DFT results

1. Zr5Sc3Fe2Co6 (space group C2): r2SCAN meta-GGA mean bond length at the Sc site for 8-fold coordination 2.758 Å, mean bond length at the Zr site for 8-fold coordination 2.747 Å
2. YScCuS2Te2O14 (space group P1): r2SCAN meta-GGA mean bond length at the Sc site for 8-fold coordination 2.295 Å
3. HfSc2Ru4In (space group C2/m): r2SCAN meta-GGA mean bond length at the Sc site for 8-fold coordination 2.774 Å
4. LaScPt2O8 (space group P-1): r2SCAN meta-GGA mean bond length at the Sc site for 8-fold coordination 2.479 Å